First-principles data

zinc-blende InAs (F-43m), Bi on As's site, neutral, 1e20 defects/cm³, 300 K, relaxation-time approximation by PBEsol (partly with r2SCAN force constants) + T-matrix and Boltzmann transport (remark: the same calculation in r2SCAN missed its lab check; the host's gap nearly or wholly closes in this functional) => phonon frequency (below which 50% of the heat is carried) 0.88 THz, phonon mean free path (below which 50% of the heat is carried) 200 nm
bare (001) surface of C54-TiSi2, surface Ti atom (bonded to 5 Si, and to Br of the adsorbate; 0.1 Å above the adsorbate-free surface's top heavy atom) beside adsorbed atomic Br, adsorbate coverage of 0.64 per nm² by RPBE ΔSCF on r2SCAN+rVV10 geometries (remark: its lab check passed, but had no case like this; the thin slab distorts; the surface is metastable, as it has a lower form; includes a rearrangement of the slab; a bond of the surface opens) => core-level Ti 2p3/2 binding-energy shift (relative to the substrate's own line) 0.76 eV
antipolar Pbca-Hf0.5Zr0.5O2 with 12.5% of the host cations replaced by scandium and 3.12% of the oxygen sites left vacant to compensate, lattice-matched to the polar phase's (001) plane under -2% biaxial strain, own minimum-energy orientation, cation disorder from a single Hf14Zr14Sc4O62 SQS by r2SCAN+rVV10 (remark: not checked against measurements; the polar phase is strongly distorted) => energy relative to the polar Pca21 film -38.4 meV per formula unit
baddeleyite-type hafnium(IV) oxide, Ca_Hf–H_i pair, most stable configuration of each charge state by r2SCAN (remark: not checked against measurements) => relaxation volume (charge -1, Fermi level at the valence band top) 9.1 Å³, relaxation volume (charge -1, Fermi level at the conduction band bottom) 8.2 Å³, slope of the formation energy with tensile biaxial strain in the (001) plane (charge -1, Fermi level at the valence band top) -176 meV/%, slope of the formation energy with tensile strain under uniaxial stress along [100] (charge -1, Fermi level at the valence band top) -115 meV/%
the reaction TiCpCl3* → TiCpCl2* + Cl* on Al-terminated Al3Ti(110) precovered with 2.9 CH3CH(CH2)CH3 per nm², 1.4 nm² cell by harmonic transition-state theory on optB88-vdW//rev-vdW-DF2 (remark: the same calculation in rev-vdW-DF2 missed its lab check on clean surfaces' barriers; the program warned about an electronic state; the layer rearranges into a higher form than its reference, and a lower one may exist; the search may have missed a lower arrangement of the layer; may be too fast, as any rise to the separated fragments isn't counted) => log10 of the forward rate constant in s⁻¹ (200 °C) 5.9, log10 of the forward rate constant in s⁻¹ (300 °C) 6.8, log10 of the forward rate constant in s⁻¹ (400 °C) 7.5
silicon dangling bond back-bonded to one silicon and two germanium atoms near the interface of HfO2/SiO2 on Si0.75Ge0.25(001) biaxially strained to match silicon, 0.6 Å into the Si0.75Ge0.25 from interface 4, the lower (001) face of Si0.75Ge0.25 against SiO2, total charge +1, reaction: Si-H → bare Si + H on a nearby anion by r2SCAN (remark: one path at one site in one model; the products have a lower arrangement; only H's modes are counted; the same calculation in HSE06 missed its lab check) => zero-point correction to the forward barrier (with hydrogen) 0.063 eV, zero-point correction to the forward barrier (with deuterium) 0.045 eV, zero-point correction to the reverse barrier (with hydrogen) -0.031 eV, zero-point correction to the reverse barrier (with deuterium) -0.022 eV, zero-point correction to the reaction energy (with hydrogen) 0.094 eV, zero-point correction to the reaction energy (with deuterium) 0.066 eV
bixbyite scandium sesquioxide, N_O defect, charge +2, C1 symmetry, local vibrational mode: the only one, mainly a stretch of O-N by r2SCAN (remark: its lab check passed, but had no case like this) => harmonic wavenumber 1038 cm-1, harmonic wavenumber (¹⁵N in place of ¹⁴N at the defect's N) 1019 cm-1, harmonic wavenumber (¹⁸O in place of ¹⁶O at an O 1.38 Å from the defect's N) 1012 cm-1
reactant complex of the gas-phase protolysis Ni(dmap)2 + N2H4 → Ni(NH2NH)(dmap) + Hdmap, singlet; Hdmap: 1-dimethylamino-2-propanol, dmap: 1-dimethylamino-2-propoxide by PW6B95-D3(BJ)//ωB97X-D3(BJ) (remark: not checked against measurements) => enthalpy at 298 K relative to the separated reactants -29.1 kJ/mol
gaseous SOF, name: fluorooxosulfur by binary-encounter-Bethe (BEB) theory on G0W0 levels//ωB97X-D3(BJ) (remark: not checked against measurements) => total electron-impact ionization cross section at 12 eV 0.0972 Å², total electron-impact ionization cross section at 15 eV 0.344 Å², total electron-impact ionization cross section at 20 eV 1.24 Å², total electron-impact ionization cross section at 30 eV 2.96 Å², total electron-impact ionization cross section at 50 eV 4.72 Å², total electron-impact ionization cross section at 70 eV 5.35 Å²
rhombohedral dibismuth triselenide (#166), Sr_Bi defect by r2SCAN+rVV10 => Bader charge of the Sr atom (defect charge -1) 1.48 e
W–Br bond cleavage in WBr* on Si-terminated tetragonal WSi2(112) precovered to 14.5 Si per nm², lateral cell area: 1.24 nm² by r2SCAN+rVV10//rev-vdW-DF2 (remark: the same calculation in rev-vdW-DF2 missed its lab check on clean surfaces' barriers; the barrier may be too high, as the path starts above the reactants' lowest state; the search may have missed a lower arrangement of the layer) => energy of the transition state less that on the clean surface, both relative to the gas -0.31 eV
baddeleyite (zirconium(IV) oxide), Ge_Zr–Si_Zr pair, charge -1, spin 1/2, about C1 symmetry, nucleus: O with 1 Ge at 1.87 Å and 2 Zr at 2.09 to 2.13 Å, 1.87 Å from the atom with the most spin by r2SCAN on HSE06 geometries (remark: this charge is never the stable one) => quadrupole coupling eQVzz/h of ¹⁷O -2.78 MHz, net spin on the atom (in its Voronoi cell) 0.055 electrons
NH2/NH-terminated β-Si3N4(0001) (6.0 NH2 nm⁻², 6.0 NH nm⁻²), band of the antisymmetric C-H stretch of CH3 bonded to N (the lower in wavenumber of 2 such; 4 modes per cell) at the reacting site before the step N-Hf(NH2)(NMe2)2* + NH3 → N-Hf(NH2)2(NMe2)* + HNMe2 (earlier: Hf(NMe2)4 binds at N-H and loses NMe2 as HNMe2, then NH3 replaces the grafted group's NMe2 with NH2, releasing HNMe2), A_cell = 1.5 nm² by r2SCAN+rVV10 => mean length of the stretching bonds 1.104 Å, Cartesian force constant between the bond's two atoms (along the bond) 26.5 eV/Å²
bare wurtzite ZnO(10-10), surface O atom (bonded to 2 Zn, and to W of the adsorbate; level with the adsorbate-free surface's top heavy atom) beside the adsorbed product of the step WF5* → WF4* + F* (earlier: WF6 dissociates at its bond to F), coverage 0.75 per nm² by PBEsol ΔSCF on r2SCAN+rVV10 geometries (remark: its lab check passed, but had no case like this; the product may have lower forms; less sure, as electrons probably drifted into a level that the hole pulls down) => core-level O 1s binding energy (from the vacuum level of the adsorbate-free surface, calibrated to one measured line) 536.54 eV, core-level O 1s binding-energy shift (relative to the substrate's own line) 0.92 eV
amorphous In-Zn-O with In:Zn = 1:3, O atom (bonded to 2 In and 2 Zn; 3.66 Å from the defect) at an O vacancy holding one H (charge +1; as H on metal; the missing O was bonded to 1 In and 3 Zn; nearest metals Zn at 1.7 Å, Zn at 2.2 Å, In at 2.2 Å, Zn at 2.5 Å and Zn at 3.2 Å) by LAK on r2SCAN geometries (remark: such values missed their lab check; a learned potential made the glass) => quadrupole coupling C_Q of ¹⁷O -1.84 MHz
vapor-phase conversion of RhF6 to Rh(N(CH3)2)F5 by protonolysis with HN(CH3)2 (byproduct HF) by PW6B95-D3(BJ)//ωB97X-D3(BJ) (remark: the same calculation in ωB97M-V missed its lab check on activation energies) => activation enthalpy at 298 K (from separated reactants, quartet path) -120.8 kJ/mol
(La, W) co-doped monoclinic ZrO2 (P21/c) with 12.5% La and 6.25% W on the cation sites, fully relaxed, single Zr26La4W2O64 SQS by r2SCAN (remark: the monoclinic phase is strongly distorted) => mean static permittivity (at fixed strain) 29.0, lowest principal static permittivity (at fixed strain) 19.8, middle principal static permittivity (at fixed strain) 31.2, highest principal static permittivity (at fixed strain) 36.0
first intermediate in the aqueous cleavage of the Si-N bond of Si(NHSiH3)(NH2)2-NHSiH3 (a cluster model of silicon nitride) by two HF, 3 further explicit waters, etchant at 1 mol/L, its parts already together, associative path; at this point: adduct by B3LYP-D4/C-PCM => Si-N distance (bond to the leaving group) 1.747 Å, Si-F distance (new bond) 1.750 Å, angle between the new bond and the bond to the leaving group 90 degrees
amorphous 2:1:1 indium-gallium-zinc oxide, Zn atom (bonded to 3 O; to 4 O without the defect; 2.86 Å from the defect) at interstitial H (charge -1; as H on metal; nearest metals In at 1.8 Å, In at 2.7 Å, Zn at 2.8 Å, Zn at 2.9 Å and Zn at 3.5 Å) by r2SCAN (remark: not checked against measurements; a learned potential made the glass; usually not the lowest form at this charge; without the cell's charged background, about 0.2 eV higher per unit of positive charge; with the core hole its sign may differ) => initial-state Zn 1s binding-energy shift (relative to its element's mean in the defect-free film) 0.38 eV, initial-state Zn 1s binding-energy shift (relative to the same atom without the defect) 0.25 eV
the gas-phase dissociation CrO2(NMe2)2⁻ → CrO2(NMe2) + NMe2⁻ by ωB97M-V//ωB97X-D3(BJ) (remark: not checked against measurements; the double hybrid and the other functionals disagree) => dissociation energy at 0 K 3.89 eV
Mg4 cluster on Mo(110), no reaction with the surface by r2SCAN+rVV10 (remark: this method missed its lab check; a larger cell may hold a lower, longer shape) => energy of the heaped or upright form less the flat-lying form 1.61 eV
gallium mononitride, B_Ga–In_Ga pair, charge +1, C1 symmetry, local vibrational mode: the 7th highest of 9, in a phonon gap by r2SCAN => share of the mode's kinetic energy (on the defect's B) 0.31, share of the mode's kinetic energy (on an N 1.51 Å from the defect's B) 0.19, share of the mode's kinetic energy (on an N 1.55 Å from the defect's B) 0.18, share of the mode's kinetic energy (on an N 1.52 Å from the defect's B) 0.13, angle of the motion from the c axis (for the defect's B) 4 degrees
reaction Hf(N(CH3)2)2Cp(NH)* + H* → Hf(N(CH3)2)Cp(NH)* + HN(CH3)2* on Hf/N-terminated HfN(100) by rev-vdW-DF2 (remark: this method puts whole depositions too far uphill) => reaction energy (each species adsorbed separately) 0.28 eV
amorphous In-Zn oxide (In:Zn = 2:1), O atom (bonded to 3 In; 2.13 Å from the defect) at an O vacancy holding one H (charge -1; as H on metal; the missing O was bonded to 4 In; nearest metals In at 2.0 Å, In at 2.2 Å, In at 2.3 Å, In at 2.6 Å and Zn at 3.5 Å) by HSE06 on r2SCAN geometries (remark: such values missed their lab check; a learned potential made the glass; it may ionize in a larger cell; metals trap two of the electrons, and in HSE06 such forms are almost never as stable as charge +1) => quadrupole coupling C_Q of ¹⁷O 4.85 MHz
migration of the P atom deeper into IrSi at its Si-terminated (011) surface, b < a < c setting, 1.3 P/nm², from the most stable surface site to the most stable site within 2.15 Å of the surface by r2SCAN+rVV10 + harmonic transition-state theory on rescaled rev-vdW-DF2 geometries and vibrations (remark: not checked against measurements; a lower route may have been missed; the saddle leads to a state with a displaced host atom) => log10 of the rate constant in s⁻¹ (200 °C) -14.1, log10 of the rate constant in s⁻¹ (300 °C) -9.5, log10 of the rate constant in s⁻¹ (400 °C) -6.3
second intermediate of Si–Si bond scission in Si(SiH3)(OH)2–SiH3 (Si cluster model) by aqueous HF2⁻, 2 further explicit waters, etchant at 1 mol/L, associative path; at this point: with the bond broken and a new group on the center by B3LYP-D4/C-PCM => Si-Si distance (bond to the leaving group) 4.158 Å, Si-F distance (new bond) 1.631 Å, angle between the new bond and the bond to the leaving group 143 degrees
Si(100)-(2×1):H,NH2 (one of each per dimer, NH2 at the same end of every dimer in a row), band of the rock of NH2 bonded to Si (3 modes per cell) at the reacting site after the step N-H* + MoO2Cl2 → N-MoO2Cl* + HCl, A_cell = 1.2 nm² by PBEsol (remark: the product may have lower forms) => harmonic wavenumber (intensity-weighted mean) 824 cm-1
amorphous HfO2 on an amorphous In2O3 substrate, added Al atom (bonded to 4 O at 1.75 to 1.82 Å; 3.3 Å into the amorphous In2O3 from the interface) at Al on In's site with added H (charge +3; 4.1 Å into the amorphous In2O3 from the interface) in a stack by r2SCAN ΔSCF on HSE06 geometries (remark: atoms' shifts narrowly missed their lab check; one small model of the interface; includes a wider rearrangement of the stack) => core-level Al 2p binding energy (from the valence band maximum of amorphous In2O3, calibrated to one measured line) 71.96 eV
iridium(IV) oxide (#136), interstitial Ta diffusion by optB86b-vdW on r2SCAN geometries (remark: not checked against measurements; a structure wasn't relaxed in its final electronic state) => migration barrier (along [001]) 0.83 eV, migration barrier (in all three dimensions) 1.07 eV, solution energy at the highest saddle (against bulk Ta) 1.04 eV
amorphous In-Ga-Zn oxide (In:Ga:Zn = 3:2:1), O atom (of a hydroxyl; neighbours Zn at 2.01 Å (which has 5 O), Zn at 2.09 Å (6 O), Zn at 2.40 Å (6 O); H at 0.965 Å; 0.97 Å from the defect) at interstitial H (charge -1; as a hydroxyl; nearest metals Zn at 2.4 Å, Zn at 2.6 Å, Ga at 2.7 Å, In at 2.7 Å and In at 3.0 Å) by r2SCAN ΔSCF (remark: a learned potential made the glass; metals trap two of the electrons, and in HSE06 such forms are almost never as stable as charge +1; includes a lasting rearrangement of the glass; without the cell's charged background, about 0.2 eV higher per unit of positive charge) => core-level O 1s binding-energy shift (relative to its element's mean in the defect-free film) 0.64 eV
dissociation of adsorbed Ir(CH2CHCH2)(CO)3 into adsorbed Ir(CH2CHCH)(CO)3 and H on CO-precovered Ir(111) (5.6 CO per nm²), lateral cell area: 1.61 nm² by harmonic transition-state theory on rev-vdW-DF2 (remark: this method missed its lab check on clean surfaces' barriers; the barrier may be far too high, as the path may not begin at the reactant's lowest pose; may be too fast, as any rise to the separated fragments isn't counted) => log10 of the reaction probability per collision from the gas (300 °C, if the layer doesn't block it) 0.0
gaseous PtMe2(PMe3), name: dimethyl(trimethylphosphine)platinum by ωB97M-V//ωB97X-D3(BJ) => root-mean-square radius of the extra electron's orbital in the relaxed anion 2.4 Å